RPBE//r2SCAN+rVV10 gives the removal of one surface atom as SiF4(g) on initially bare Si(100), with buckled dimers (p(2×2)), after adsorbing 16.9 F per nm² (1.18 nm² cell) (remark: not checked against measurements; a rebuilt layer, which a real surface needn't reach; an upper bound) a removal energy (at the easiest site found, with any ligands taken from the surface) of 0.07 eV.